Computed values

amorphous SiO$_{2}$ film surface with an areal OH density of 4.1/nm², reaction [C5H8O2]H* + RuO4 → [C5H8O2]ORuO2(OH)* at a full inhibitor layer of pivalic acid (bound by tBuCOOH + OH* → C5H9O2* + H2O; 2.8 per nm²), 1.45 nm² cell, gas at 10 Pa by transition-state theory on HSE06-D3(BJ)//r²SCAN+rVV10 (remark: not checked against measurements; one patch of a glass that a learned potential made; the slab has a lower form; with estimated vibrations) -> log10 of the net rate per site in s⁻¹ at 150 °C, ignoring competing reactions -9.2, log10 of the net rate per site in s⁻¹ at 250 °C, ignoring competing reactions -7.3, log10 of the net rate per site in s⁻¹ at 350 °C, ignoring competing reactions -6.0
amorphous HfO2 with 6.7 OH per nm², reaction O-H* + Ru(tmm)(CO)3 → O-Ru(CO)3(tmm·H)* (Ru(tmm)(CO)3 = tricarbonyl(trimethylenemethane)ruthenium) at a full inhibitor layer of bis(dimethylamino)dimethylsilane (bound by SiMe2(NMe2)2 + H* → SiC4H12N* + C2H7N; 1.7 per nm²), 1.19 nm² cell, gas at 10 Pa by transition-state theory on ωB97M-V//r²SCAN+rVV10 (remark: not checked against measurements; one patch of a glass that a learned potential made; the product can fall back, so it assumes a further step that takes 1 s; with estimated vibrations) -> log10 of the net rate per site in s⁻¹ at 150 °C, ignoring competing reactions -27.0, log10 of the net rate per site in s⁻¹ at 250 °C, ignoring competing reactions -24.6, log10 of the net rate per site in s⁻¹ at 350 °C, ignoring competing reactions -23.0
amorphous Al2O3 with 7.2 OH per nm², reaction C2H2N3* + H* → triazole at a full inhibitor layer of 1,2,4-triazole (bound by triazole + OH* → C2H2N3* + H2O; 2.7 per nm²), 1.11 nm² cell by transition-state theory on ωB97M-V//r²SCAN+rVV10 (remark: r2SCAN+rVV10 missed its lab check on layers' densities and losses; one patch of a glass that a learned potential made; the slab has a lower form; with estimated vibrations) -> log10 of the net rate per site in s⁻¹ at 150 °C, ignoring competing reactions -17.2, log10 of the net rate per site in s⁻¹ at 250 °C, ignoring competing reactions -10.6, log10 of the net rate per site in s⁻¹ at 350 °C, ignoring competing reactions -6.2, log10 of the net rate per site in s⁻¹ at 450 °C, ignoring competing reactions -3.3
amorphous Si$_{3}$N$_{4}$ film surface with NH$_{2}$ and NH site densities of 4.3 and 4.3 nm⁻², respectively, reaction N-H* + HfCp(NMe2)3 → N-Hf(C5H5)(NMe2)2* + HNMe2 (HfCp(NMe2)3 = (cyclopentadienyl)tris(dimethylamido)hafnium) at a full inhibitor layer of acetylacetone (enol) (bound by Hacac + NH2* → C5H7O2* + NH3; 3.4 per nm²), 1.16 nm² cell, gas at 10 Pa by transition-state theory on r²SCAN+rVV10 (remark: not checked against measurements; from a constrained structure, not a true saddle; its edge-sharing tetrahedra may be unusually reactive; one patch of a glass that a learned potential made; the final products' energy is unknown; the slab has a lower form; with estimated vibrations) -> log10 of the net rate per site in s⁻¹ at 150 °C, ignoring competing reactions -89.4, log10 of the net rate per site in s⁻¹ at 250 °C, ignoring competing reactions -73.1, log10 of the net rate per site in s⁻¹ at 350 °C, ignoring competing reactions -62.1
W(110) (clean surface), reaction SiH(NMe2)3 → SiH(NMe2)2* + NMe2* (SiH(NMe2)3 = tris(dimethylamino)silane) at a full inhibitor layer of (dimethylamino)trimethylsilane (bound by SiMe3(NMe2) → SiC5H14N* + ½ H2; 2.0 per nm²), 1.48 nm² cell, gas at 10 Pa by transition-state theory on r²SCAN+rVV10 (remark: not checked against measurements; an unconfirmed saddle; other bonds change too; the inhibitors move aside, over an unknown barrier; the product can fall back, so it assumes a further step that takes 1 s; with estimated vibrations) -> log10 of the net rate per site in s⁻¹ at 150 °C, ignoring competing reactions -23.6, log10 of the net rate per site in s⁻¹ at 250 °C, ignoring competing reactions -22.4, log10 of the net rate per site in s⁻¹ at 350 °C, ignoring competing reactions -21.5
bare Ru(0001), reaction Ru(tmm)(CO)3 → Ru(tmm)(CO)2* + CO* (Ru(tmm)(CO)3 = tricarbonyl(trimethylenemethane)ruthenium) at a full inhibitor layer of butylphosphonic acid (bound by BuPO3H2 → PC4H10O3* + ½ H2; 5.7 per nm²), less one molecule per cell,, 1.57 nm² cell, gas at 10 Pa by transition-state theory on optB88-vdW//r²SCAN+rVV10 (remark: not checked against measurements; from a constrained structure, not a true saddle; the final products' energy is unknown; the inhibitors move aside, over an unknown barrier; the reference layer relaxed to a lower form; with estimated vibrations) -> log10 of the net rate per site in s⁻¹ at 150 °C, ignoring competing reactions -39.7, log10 of the net rate per site in s⁻¹ at 250 °C, ignoring competing reactions -32.3, log10 of the net rate per site in s⁻¹ at 350 °C, ignoring competing reactions -27.3
bare Mo(110), reaction Mo(C6H6)2 → C12H11Mo* + H* (by C-H scission) at a full inhibitor layer of butanethiol (bound by BuSH → C4H9S* + ½ H2; 5.9 per nm²), 1.54 nm² cell, gas at 10 Pa by transition-state theory on rev-vdW-DF2//r²SCAN+rVV10 (remark: not checked against measurements; a structure isn't fully relaxed; from a constrained structure, not a true saddle; the final products' energy is unknown; the inhibitors move aside, over an unknown barrier; with estimated vibrations) -> log10 of the net rate per site in s⁻¹ at 150 °C, ignoring competing reactions -77.8, log10 of the net rate per site in s⁻¹ at 250 °C, ignoring competing reactions -63.1, log10 of the net rate per site in s⁻¹ at 350 °C, ignoring competing reactions -53.1